When RbK2AgO2 (Pnnm) is calculated with HSE06, the calculated bandgap is 2.90 eV.

We ran r²SCAN on Al2Pd6Si (P-62m) and found that its K0 is 164 GPa.

We ran r2SCAN+rVV10 on α-PdCl2 and found that its total magnetic moment per atom is 0.00 μB/atom.

When Na2HgIn (F-43m) is calculated with r²SCAN, the K0 is 28 GPa.